- amorphous In-Ga-Zn oxide (In:Ga:Zn = 3:2:1), O atom (neighbours Ga at 1.83 Å (which has 4 O), In at 2.05 Å (5 O), In at 2.14 Å (6 O)), defect-free, quenched sample 1, 1 eV broadening, energy scale calibrated to ZnO's measured peak: LAK with a full core hole on r2SCAN geometries (remark: not checked against measurements; a learned potential made the glass) O K-edge absorption intensity at the top of peak 1 of 3 (as a cross section) 0.86 Mb, O K-edge XAS peak cross-section (peak 2 of 3) 1.29 Mb, σ_peak (O K-edge XAS, peak 3 of 3) 0.44 Mb
- a-GaZnO (Ga:Zn = 2:1), Zn atom (with a share of the trapped electrons; neighbours O at 1.97, 2.09 and 2.22 Å; nearest metal Zn at 2.39 Å; 3.76 Å from the defect) at interstitial H (charge -1; as a hydroxyl; nearest metals Ga at 2.4 Å, Zn at 2.5 Å, Zn at 3.1 Å, Ga at 3.1 Å and Zn at 3.2 Å): r²SCAN (remark: a learned potential made the glass; it may ionize in a larger cell; metals trap two of the electrons) gain ΔNs in sphere-integrated s-state occupation, referenced to the same atom in the defect-free system 0.15
- the reaction CH3OH* → CH3* + OH* on Al-terminated NiAl(100): rev-vdW-DF2 (remark: this method missed its lab check) ETS − EIS, with the adsorbed reactant as initial state 0.99 eV, Ea,app (from the gas-phase reactant) -0.04 eV
- a-GaZnO (Ga:Zn = 5:1), O atom (bonded to 2 Ga and 1 Zn at 1.82 to 2.09 Å), non-defective cell, melt-quench realization 6: LAK on r2SCAN geometries (remark: such values missed their lab check; a learned potential made the glass) ¹⁷O QCC (C_Q) 5.41 MHz
- initially bare W(110), then modified (added O: 4.7 per nm²), recoil ejection of W from the surface, kick along the outward normal to the W atom, which has 10 W-W and 2 W-O bonds to the surface and lies 1.15 Å below the highest atom, 0.85 nm² cell at 0 K: r²SCAN (remark: this method missed its lab check on differences between elements' cohesive energies; the free atom's calculated spin isn't the real one's) vertical dissociation energy for removing a neutral tungsten atom at fixed geometry 10.97 eV
- freestanding (101)-oriented rutile TiO₂ (P42/mnm) film 6 cation layers thick, 2×1 surface cell, 50 Å², top and bottom faces each with 1 substitutions of 2 Cl for one O: r2SCAN+rVV10 (remark: not checked against measurements) average bond length of surface Cl bonded to 1 cation 2.24 angstrom, mean Bader charge on surface chlorine atoms coordinated to 1 cation -0.56 e, mean cation–Cl bond length for 2-coordinate Cl at the surface 2.56 angstrom, avg. Bader charge of surface Cl (CN = 2) -0.65 e, mean cation–O bond length for 2-coordinate O at the surface 1.82 angstrom, avg. Bader charge of surface O (CN = 2) -1.06 e
- ZrN [No. 225], Ga solute, element-rich limits at μi = μi(pure element) or where a vacancy formation energy reaches zero, other compounds neglected: r²SCAN (remark: not checked against measurements) equilibrium Ea for interstitial diffusion from the ground-state site, Zr-rich 8.06 eV, equilibrium Ea for interstitial diffusion from the ground-state site, N-rich 9.17 eV
- post-reaction complex for the gas-phase ligand metathesis RuCl₄ + Al(C₂H₅)₃ → Ru(C₂H₅)Cl₃ + Al(C₂H₅)₂Cl, S = 0: PW6B95-D3(BJ)//ωB97X-D3(BJ) (remark: not checked against measurements; a ground state's spin is unsure) enthalpy relative to the separated reactants at 298 K -262.9 kJ mol⁻¹
- C-type Y₂O₃, complex formed by a substitutional Hf impurity at the Y site and a substitutional Hf impurity at the Y site, charge -1, spin 1/2, on the Y site with 6 O at a mean 2.28 Å and the Y site with 6 O at a mean 2.28 Å, about C1 symmetry, nucleus: Y with 6 O at 2.25 to 2.36 Å, 3.77 Å from the atom with the most spin: r2SCAN on HSE06 geometries (remark: hardly checked against measurements for such a metal; the orbital term is left out, and may be large; the isotropic part lacks core polarization) isotropic part of the ⁸⁹Y hyperfine tensor -25.3 MHz, Y-89 axial HFCC b (A∥ = a_iso + 2b) -3.74 MHz
- InAl7N8 [Cm], Li on In's site, an ordered alloy: DD-RSH-CAM emission linewidth at 300 K for electron capture by the -1 charge state 0.66 eV
- mixed-dimer GaP(001)-(2×4) surface, otherwise clean, reaction AsH2C(CH3)3(g) + CH3* → AsHC(CH3)3* + CH4(g) (exchange with a surface group; the molecule's H atom bonds to the surface group's C atom, and the rest of the molecule stays on the surface) at a surface Ga atom, a neighbouring P is H-terminated, 2.36 nm² supercell: r2SCAN+rVV10 Δμ⊥ per cell (TS minus unreacted surface, positive toward vacuum) 0.46 e Å, outward dipole of the supercell after the reaction and removal of any gaseous by-product, minus that of the pre-reaction surface 0.06 e Å
- glassy WO₃, reaction W-O + H2S → W-SH + H-O of one molecule with one W-O bond, at one 1.7 Å bond picked for a low transition state, with the attacked W bonded to 4 O, and the leaving O to 1 W: r2SCAN+rVV10 (remark: not checked against measurements; a learned potential made the glass; other bonds change too; its cells are open ones, with large voids; the search is unsure in glasses with a metal) encounter complex energy relative to the infinitely separated molecule and glass -0.81 eV
- defect complex of N_O and H near the interface of amorphous Al₂O₃ on amorphous InGa₃Zn₂O₈, d_int = 0.2 Å (in a-InGa₃Zn₂O₈, from interface #1): r²SCAN (remark: one site in one model; not checked against measurements) binding energy relative to interstitial H 5.5 Å into amorphous InGa₃Zn₂O₈, bound positive, Fermi level at the amorphous InGa₃Zn₂O₈ conduction band edge 1.35 eV
- elementary step HI_ad → H_ad + I_ad on the Rh(111) surface in the presence of 3.0 coadsorbed PF₃ per nm², surface cell area 1.01 nm²: r2SCAN+rVV10//rev-vdW-DF2 (remark: not checked against measurements; the slab's lower magnetic state isn't used) reaction energy E_rxn, non-interacting separate adsorbates -2.09 eV
- hydroxylated bixbyite In2O3(111), with 3.4 bridging OH per nm², C atom (in C2H6InO; bonded to 3 H and O) of the adsorbed product of the step O-InMe2* + H2O2 → O-InMe(OMe)* + H2O (earlier: InMe3 binds at O-H and loses Me as CH4), coverage 0.56 per nm²: r2SCAN+rVV10 (remark: the product may have lower forms) internuclear distance of the carbon-hydrogen bond 1.10 angstrom, internuclear distance of the carbon-oxygen bond 1.42 angstrom, z − z(top heavy atom of the adsorbate-free surface) 2.5 angstrom
- reaction H₂O₂* → OOH* + H* on Ir(111) precovered with 1.9 hfac per nm², 1.61 nm² cell, hfac: hexafluoroacetylacetonate: harmonic transition-state theory on optB88-vdW//rev-vdW-DF2 (remark: the same calculation in rev-vdW-DF2 missed its lab check on clean surfaces' barriers; an adsorbed state may be short-lived; the barrier may be far too high, as the path may not begin at the reactant's lowest pose; only an estimate, as no saddle converged; may be too fast, as any rise to the separated fragments isn't counted; a reactant or product has no intact minimum; further bonds break past the saddle) log10 of the forward rate constant in s⁻¹ at 200 °C 7.1, log10 of the forward rate constant in s⁻¹ at 300 °C 8.1, log10 of the forward rate constant in s⁻¹ at 400 °C 8.9
- a-InZnO (In:Zn = 2:1), O atom (bonded to 3 In and 1 Zn; 3.50 Å from the defect) at interstitial H (charge +1; as a hydroxyl; nearest metals In at 2.6 Å, In at 2.7 Å, In at 2.8 Å, In at 2.9 Å and In at 3.0 Å): HSE06 on r2SCAN geometries (remark: such values missed their lab check; a learned potential made the glass) ¹⁷O QCC (C_Q) 1.51 MHz
- cubic GaAs, Cl at an interstitial site, [defect] = 1×10²⁰ cm⁻³, q = +1, ignoring scattering from mobile carriers: PBEsol (partly with r2SCAN force constants) + T-matrix and Boltzmann transport (remark: the same calculation in r2SCAN missed its lab check on dopants that give free carriers; the defect's scattering is probably a little low; from a small supercell, whose images affect the defect strongly; rough, as an atom is too loosely held to be harmonic) average phonon-defect scattering rate at 0.5 THz 0.044 ns⁻¹, average phonon-defect scattering rate at 1 THz 7.2 ns⁻¹, average phonon-defect scattering rate at 1.5 THz 28 ns⁻¹, average phonon-defect scattering rate at 2 THz 66 ns⁻¹, average phonon-defect scattering rate at 3 THz 59 ns⁻¹, average phonon-defect scattering rate at 4 THz 22 ns⁻¹
- amorphous In-Ga-Zn oxide (In:Ga:Zn = 1:4:1), O atom (bonded to 2 In, 1 Ga and 1 Zn; 3.88 Å from the defect) at interstitial H (charge -1; as a hydroxyl; nearest metals Ga at 2.4 Å, Zn at 2.5 Å, Ga at 2.8 Å, In at 2.8 Å and Zn at 3.0 Å): LAK on r2SCAN geometries (remark: such values missed their lab check; a learned potential made the glass; metals trap two of the electrons, and in HSE06 such forms are almost never as stable as charge +1) ¹⁷O QCC (C_Q) -1.82 MHz
- amorphous In-Ga-Zn oxide (In:Ga:Zn = 4:2:3), Zn atom (bonded to 4 O; 3.85 Å from the defect) at an O vacancy (charge 0; the missing O was bonded to 1 In, 1 Ga and 1 Zn; nearest metals Ga at 1.7 Å, Zn at 1.9 Å, In at 2.4 Å, Zn at 3.0 Å and Zn at 3.5 Å): r²SCAN (remark: such values missed their lab check; a learned potential made the glass) ⁶⁷Zn quadrupole coupling constant (C_Q) 17.3 MHz, asymmetry parameter of the nuclear quadrupole interaction 0.49
- amorphous InGaZnO₄ with a low mass density of 4.75 g cm⁻³, O atom (of those within 4 Å) whose 1s level changes most at an O vacancy (charge 0): r2SCAN with half a core hole (remark: such values missed their lab check; a learned potential made the glass; some sites aren't minima in HSE06; some sites include a lasting rearrangement of the glass) onset energy E_onset of the O K absorption edge at 0.25 Mb (average of 32 site values, 1 eV broadening, calibrated against the measured ZnO peak) 531.30 eV, minimum O K-edge absorption onset over 32 sites (cross-section threshold 0.25 Mb, 1 eV broadening, calibrated to the measured ZnO peak) 530.16 eV, O K-edge XANES onset energy (maximum across 32 sites, 0.25 Mb cross-section criterion, 1 eV broadening, energy scale aligned with the measured ZnO peak) 532.73 eV, 1σ dispersion in the onset position of the oxygen K absorption edge over 32 sites 0.55 eV, ⟨E_onset⟩ of O K-edge XAS over the 5 sites bound to 2 In and 1 Ga (σ = 0.25 Mb, 1 eV smearing, energy scale set by the measured ZnO peak) 531.50 eV, ⟨E_onset⟩ of O K-edge XAS over the 5 sites bound to 2 In and 1 Zn (σ = 0.25 Mb, 1 eV smearing, energy scale set by the measured ZnO peak) 530.75 eV
- third intermediate in the aqueous cleavage of the Si-O bond of SiF3-OZr(OH)3 (a cluster model of a silicate of Zr) by F⁻, 3 further explicit waters, etchant at 1 mol/L, associative path; at this point: adduct: B3LYP-D4/C-PCM Si-O bond distance (bond to the leaving group) 1.841 angstrom
- a-GaZnO (Ga:Zn = 1:1), Zn atom (bonded to 4 O; 2.94 Å from the defect) at an O vacancy holding one H (charge +1; as H on metal; the missing O was bonded to 1 Ga and 3 Zn; nearest metals Zn at 1.7 Å, Zn at 2.0 Å, Ga at 2.1 Å, Zn at 2.9 Å and Ga at 3.4 Å): r²SCAN (remark: such values missed their lab check; a learned potential made the glass) ⁶⁷Zn quadrupole coupling constant (C_Q) 25.1 MHz, asymmetry parameter of the nuclear quadrupole interaction 0.66
- beta-Ga₂O₃, complex formed by a substitutional Li impurity at the Ga site and a substitutional Hf impurity at the Ga site, charge +1, spin 1, on the Ga site with 4 O at a mean 1.84 Å and the Ga site with 6 O at a mean 2.00 Å, about C1 symmetry, nucleus: Hf with 6 O at 2.02 to 2.15 Å, part of the defect, 4.85 Å from the atom with the most spin: DD-PBE0 on HSE06 geometries Voronoi atomic spin population ρ 0.000 electrons